crystal & space group & method & result & experiment \\
\hline
NaRu$_2$(P$_2$O$_7$)$_2$ & P$\bar{1}$ & DFT (r2SCAN) & Ru 4d PDOS at E$_F$ (states/eV/Ru atom) 1.21; P 3p PDOS at E$_F$ (states/eV/P atom) 0.013; O 2p PDOS at E$_F$ (states/eV/O atom) 0.049 & - \\
Mg$_2$IrGa$_6$ & P$\bar{3}$m1 & DFT (r2SCAN) & mean Bader charge on magnesium atoms 1.61 e; mean Bader charge on iridium atoms -2.09 e; mean Bader charge on gallium atoms -0.19 e & - \\
Ga(SH)S & Pna2$_1$ & DFT (r2SCAN) & H quadrupolar coupling constant C$_Q$ (absolute value) 0.131 MHz; highest zero-field quadrupole resonance frequency of the H nuclei 0.100 MHz & - \\
spinel CdIn2Se4 & Fd-3m & DFT (r2SCAN) & r2SCAN band gap without spin-orbit coupling 0.82 eV & CdIn2Se4 (α, P-42m): band gap 1.55 eV (indirect, photoconductivity) \\